DFT-r2SCAN gives Na₂TcPb intermetallic (P6̄m2) a magnetization M of 0.00 μB per atom.

r2SCAN+U+rVV10 gives CrMoF7 (P-1) a mass per unit volume of 4.17 g/cm^3 and an E_hull (compound itself excluded from the hull) of 7 meV/atom.

r2SCAN+rVV10 gives Tl₃In₂O₁₀H₅ (Pm) a mass per unit volume of 7.86 g/cm^3, an E_hull (compound itself excluded from the hull) of 12 meV/atom and an atomisation energy per atom of 3.83 eV atom⁻¹.

r2SCAN+rVV10 predicts that the chromium indium arsenide Cr₂InAs₃ (Pmm2) has a maximum local magnetic moment of 2.99 μ_B, a μ_0M_s of 0.00 T, an absolute spin polarisation at the Fermi level of 0.00 % and an energy change from FM to the most stable non-FM ordering of -55 meV per magnetic atom.